## Ti4AuGaC2 (space group P-6m2)
r²SCAN results
intrinsic resistivity at 300 K: 50.3 uOhm cm

## TaNb2Cr2Mo (space group No. 65), (010) plane strained biaxially by -2.4%
LDA results
volume per atom: 14.4 A^3/atom

## ordered K1.5Na0.5Te (space group No. 115)
SevenNet-0 (machine-learned potential) results
volume per atom: 43.5 A^3/atom

## BaMnGa2Ge (space group No. 123), (100) plane strained biaxially by +1.2%
HSE06 results
DOS within ~0.2 eV of EF: 0.305 states/eV per atom
strain energy: 4.168 meV atom⁻¹
mean in-plane normal stress in the tension-positive convention: 2.618 GPa